## Cmcm CaPtO3(010)/Pmc2_1 AlInN2(010) [wurtzite (10-10)] interface
r2SCAN+rVV10 results
work of separation: 2.26 J/m^2
minimum interfacial distance: 2.06 Å
interface dipole potential step ΔV: 2.52 eV

## I4/m Ga2Te5(101) on F-43m AlP(110)
r2SCAN+rVV10 results
work of separation: 0.96 J/m^2
minimum interfacial distance: 2.37 Å
interface dipole potential step ΔV: -0.26 eV

## Pmmn Cu3Ge(001)/C2/c MgGeO3(110) interface
r2SCAN+rVV10 results
remark: this method failed a lab check: work of separation
work of separation: 0.84 J/m^2

## P4/mmm CoPt(101)/R-3 CrBr3(0001) interface
r2SCAN+rVV10 results
remark: this method failed a lab check: work of separation
work of separation: 0.62 J/m^2

## Ru(0001) on B-ended NbB2(0001) (aluminium diboride structure)
r2SCAN+rVV10 results
work of separation: 5.07 J/m^2
effective work of adhesion min(W_sep, 2γ_metal): 5.07 J/m^2
angle of contact: 56 °
interfacial distance: 1.86 Å

## P-6m2 WC(10-10)/Fd-3m LaMg2(100) interface
r2SCAN+rVV10 results
work of separation: 3.20 J/m^2
minimum interfacial distance: 2.27 Å
Φ(WC) − Φ(LaMg2): 2.45 eV

## P6_3/m Nb3Se4(10-10)/Fm-3m CaTe(100) interface
r2SCAN+rVV10 results
remark: this method failed a lab check: work of separation
work of separation: 0.77 J/m^2

## RuAl(110) in contact with B-ended W2B(001)
r2SCAN+rVV10 results
work of separation: 4.27 J/m^2
effective work of adhesion min(W_sep, 2γ_metal): 4.27 J/m^2
angle of contact: 55 °
interfacial distance: 1.60 Å